Calculated properties

Within PBEsol ΔSCF on r²SCAN+rVV10 geometries, a surface Ru atom (bonded to 9 Ru, and to C of the adsorbate; level with the adsorbate-free surface's top heavy atom; one of 3 alike) beside the adsorbed product of the step Pt(MeCp)Me3 → C9H15Pt* + H* (Pt(MeCp)Me3 dissociates at a C-H bond of the ring's methyl) on adsorbate-free Ru(0001) (surface coverage 0.99 nm⁻²) (remark: its lab check passed, but had no case like this; the product may have lower forms) is found to have a Ru 3d5/2 binding energy (referenced to the Fermi level, calibrated to one measured line) of 279.75 eV and a binding energy offset of the ruthenium 3d5/2 photoemission peak from the substrate's own peak of -0.24 eV.